Calculated properties

formula & symmetry & theory & ε′(633 nm) & ε$_2$ at 633 nm \\
\hline
TiCuSiP & P4/nmm & r²SCAN & 5.2 & 21 \\
CaPd$_2$Sn$_2$ & P4/nmm & r²SCAN & -12 & 9.4 \\
CoIr$_2$Ga$_4$ & R$\bar{3}$m & r²SCAN & -5.1 & 14 \\
Mn$_2$Pd$_6$B & P4/mmm & r²SCAN & -8.2 & 29 \\
SrCuIn$_4$ & Cmcm & r²SCAN & -19 & 22 \\
MgAg6Sb & P4/mmm & r²SCAN & -13 & 14 \\
PtAu$_2$ & I4/mmm & r²SCAN & -10 & 18 \\
Ca$_4$RhAg$_2$ & R$\bar{3}$m & r²SCAN & -9.0 & 11 \\
Y$_3$Ir$_2$Ga$_9$ & Immm & r²SCAN & 3.0 & 32 \\
AuInSn$_2$ & Cmcm & r²SCAN & -28 & 27 \\
La$_2$Au$_3$Zn$_4$Al & P$\bar{4}$m2 & r²SCAN & -7.1 & 13 \\
Ca$_4$Rh$_2$Ag & I4/mmm & r²SCAN & -6.1 & 11 \\
Y4ZnS2 & Cmcm & r²SCAN & 0.34 & 10 \\
Sc3Zr2Al & Cmmm & r²SCAN & -6.9 & 21 \\
TiPd$_5$Al & P4/mmm & r²SCAN & 17 & 41 \\
Ti$_2$Cu$_3$ & P4/nmm & r²SCAN & 4.2 & 24 \\